crystal	space group	case	functional	unit-cell edge length a [Å]	unit cell dimension c [Å]	density [g/cm³]	nearest-neighbor distance averaged over all atoms [Å]	shortest Sb–neighbor distance in the first coordination shell [Å]	d_max from Sb to its first coordination shell [Å]
Ga2AlBP3Sb	P3m1	-0.75% biaxial strain in the (0001) plane	r2SCAN	3.779	12.81	4.108	2.306	2.302	2.508